{"formula": "vapor-phase ligand metathesis of MoF₅ with SiH(CH₃)₃ giving MoHF₄ and SiF(CH₃)₃", "xc": "r²SCAN-D4//ωB97X-D3(BJ) (ωB97X-V for some structures)", "remark": "not checked against measurements", "enthalpy of activation at 298 K (doublet pathway, from separated reactants) [kJ mol⁻¹]": 4.6}